When a cubic SnAgSb(110) slab (F-43m) (11.9 Å film) is calculated with TASK, the ionization potential is 4.13 eV. We ran DFT-HSE06 on an orthorhombic Al2In3P4As(100) slab (Imm2) (8.1 Å film) and found that its ionization potential is 5.76 eV.